Calculated properties

ZrCp(NMe2)3 adsorbed on β-Si3N4(0001) with 6.0 OH and 6.0 NH per nm², undissociated, 0.67 molecules/nm² | r²SCAN+rVV10 (remark: the surface is metastable, as it has a lower form; at best metastable, as a reacted form is lower in r2SCAN+rVV10) | surface distortion energy: 0.15 eV | molecular deformation energy on adsorption: 0.02 eV | interaction term of the adsorption energy, with adsorbate and surface in their deformed geometries: -0.91 eV | change in nonlocal dispersion energy on adsorption: -0.57 eV
TiSi2 in Fddd, free-standing 0.87 nm thick (111) film, with a the shortest axis and c the longest, 14 atomic layers, both faces Si-terminated and cut 0.28 Å above the next Si layer | PBEsol on rescaled r²SCAN geometries (remark: not checked against measurements; partly reconstructed from the ideal cut) | excess energy with respect to bulk at 0 K with diamond-cubic silicon as the reference for surplus atoms: 0.405 eV atom⁻¹ | nominal-area surface energy γ (0 K, excess atoms at the chemical potential of bulk Si in the diamond structure): 2.03 J/m2